r2SCAN+rVV10 run on copper germanium telluride in Imm2, #44, elements: metals finished: energy of the cheapest swap of two unlike atoms = 0.96 eV
r2SCAN+rVV10 run on CuI3 in P-1, #2 finished: bulk modulus = 17 GPa